Simulation summary

r2SCAN+U run on orthorhombic Ti2VO4 (space group Fdd2), (120) surface plane, on: cation finished: adsorption energy of CO on a metal or metalloid ion = -1.73 eV, adsorption energy of H2O on a metal or metalloid ion = -1.22 eV, adsorption energy of CO on a metal or metalloid ion less that of H2O = -0.52 eV
HSE06 run on triclinic SrWN3 (space group P1) finished: calculated least direct gap = 2.25 eV
r2SCAN+rVV10 run on tetragonal NaAlTe2 (space group I-42d) finished: density = 3.82 g/cm³, energy above competing phases = 7 meV/atom, cohesive energy = 3.27 eV/atom
r2SCAN run on triclinic CoPd7Si8 (space group P-1) finished: energy of formation = -0.5 eV/atom